Calculated properties

HgBeS2 (010) in #31, 22.9 Å thick film by LDA (remark: doubtful: it includes the strain energy of another functional's geometry) => surface energy 0.54 J/m²
hexagonal perovskite Ru2Ba3NaO9, Sb at the Ru position, 1 out of 4 by vdW-DF2 (remark: not the ground state) => net spin moment of the cell 5.099 μB, largest spin moment on one atom 1.457 μB
BaSrCu2O8 in P1 by HSE06 => volume 13.9 Å³ per atom
Nb3Ti2Ge3 in #193, vanadium at the Ti position, 1 out of 8 by r2SCAN => lattice constant a 7.609 Å, mean distance from the doped site to its 8 nearest neighbours 2.603 Å